First-principles data

Formula; Symmetry; Case; Method; Length of lattice vector a [angstrom]; Cell parameter along the c axis [angstrom]; Mass per unit volume [g cm⁻³]; Average nearest-neighbor distance [angstrom]; Shortest H–neighbor distance in the first coordination shell [angstrom]; Distance from hydrogen to the furthest atom in its first coordination sphere [angstrom]; measured
GdH₃; No. 194; biaxially strained by -1% in the (0001) plane; DFT (PBEsol); 3.643; 6.594; 7.021; 2.070; 2.036; 2.452; "unstrained GdH3 (LaF3 type (tysonite), P63/mmc): a = 3.73, c = 6.71 Å; unstrained GdH3 (hexagonal): density 6.57 g/cm³"